Au3PS4 (P-43m); PBEsol; volumetric mass density: 7.590 g/cm^3; mean nearest-neighbor separation: 2.244 Å; cell parameter a: 5.475 Å; mean distance d_avg of the 4 nearest atoms from the Au site: 2.471 Å
WNbCN (P4/mmm); PBEsol; volumetric mass density: 12.04 g/cm^3; mean nearest-neighbor separation: 2.172 Å; cell parameter a: 3.101 Å; lattice parameter c: 4.343 Å; mean distance d_avg of the 6 nearest atoms from the W site: 2.186 Å